Calculated properties

Formula, Space group, Case, Method, Remark, net spin moment [μB/atom], experiment
Ti₂CuRuNi₂Al₂, "P4mm, #99", 2:2 superlattice, WC, -, 0.01, -
Li₂VSeS, "Cmm2, #35", 2:2 superlattice, PBE, -, 0.48, -
MnCoP₄, "P2/m, #10", -, LDA, -, 0.05, -
CeYCu₄Si₂Ge₂, "P4mm, #99", 1:1 superlattice, r2SCAN, -, 0.05, -
NiClBr, -, "nanosheet, two monolayers stacked with a 180° twist, chlorine above chlorine", PBEsol+U, -, 0.67, -
double perovskite Ba₂MnWO₆, -, -, PBE, -, 0.50, -
Ti₂NbVCr₂N₆, "P3m1, #156", 1:1 superlattice, r2SCAN, -, 0.49, -
Fe₂CoRhN, "P4/mmm, #123", 1:1 superlattice, r2SCAN, -, 1.66, -
CsVI₃, "P6₃/mmc, #194", -, PBEsol0, -, 0.60, -
Ce₂TeI₂, -, "nanosheet, two monolayers stacked with a 180° twist, iodine above iodine", PBE+D3(BJ), -, 0.47, -
CoO₂, -, "nanosheet, bilayer, 0° twist, O atop Co", LDA, -, 0.27, -
MnCrN₂F₂, "Cmmm, #65", 1:1 superlattice, PBEsol, -, 0.83, -
Mg₂ZnCuO₄, "P6̄m2, #187", 1:1 superlattice, PBEsol, -, 0.12, -
TiCo2Al, P4/mmm, -, PBEsol, -, 0.19, "TiCo2Al (L2_1, Fm-3m): saturation moment per atom = 0.175 μB"
Ta₄MoWCo₂, "P4/mmm, #123", 1:1 superlattice, LDA, -, 0.21, -
Pb₂FeSe₂Te, "P3m1, #156", -, WC, -, 0.66, -
Mn₂RhCo, "Fm3̄m, #225", -, RPBE, -, 2.02, -
MnS₂, -, "nanosheet, bilayer, parallel stacking, S over S", LDA, -, 0.91, -
Fe₂CoNiB₄, "Pm, #6", 1:1 superlattice, PBE, -, 0.17, -
VSnSe4, P2/m, -, r2SCAN, -, 0.18, -
CoNiPtCu₃, "P3m1, #156", 2:2 superlattice, PBEsol, doubtful, 0.36, -
SrEuTl₄, "P6̄m2, #187", 1:1 superlattice, LAK, -, 1.18, -
Hf₂TiCrN₄, "P3̄m1, #164", 1:1 superlattice, r2SCAN, -, 0.33, -
MnFeCo₂Pt₂Ni₂, "Pmmm, #47", 1:1 superlattice, LDA, -, 1.37, -
bcc Fe, -, -, PBEsol, -, 2.13, saturation moment per atom = 2.2 μB (bcc)
SrMnO₃, "P6₃/mmc, #194", -, TASK, -, 0.60, -
MnFeC₂O₆, "R3̄, #148", 1:1 superlattice, r2SCAN, not the ground state, 0.90, -
VGeSe₄, "P3̄m1, #164", 1:1 superlattice, r²SCAN+rVV10, -, 0.18, -
CrPCl, -, "nanosheet, two monolayers stacked with a 180° twist, phosphorus above phosphorus", LDA, -, 0.67, -
MoVS₂Se₂, "P3m1, #156", -, PBE+D3(BJ), -, 0.13, -
Gd₂LaYO₆, "P3m1, #156", 1:1 superlattice, PBE0, -, 1.40, -
MnNi3Al2Zn2, P4mm, 2 + 2 superlattice, PBE, -, 0.32, -